DFT results

PET-MAD-S 1.6 (machine-learned potential) predicts that cubic aluminum arsenide (applied [001]–[110] shear of +1.5%) has a mean lattice thermal conductivity at 300 K of 94.16 W/(m K) and a mean lattice thermal conductivity at 300 K with a single isotope of each element of 94.16 W/(m K). When unstrained AlAs (zincblende, F-43m) is measured, the thermal conductivity is 0.91 W/(cm K), or 91 W/(m K) (300 K).
HSE predicts that rhombohedral RaGa2H6 (radium gallium hydride) (space group #160) (remark: doubtful) has a hole mass (harmonic mean over directions) of 1.260 m_e.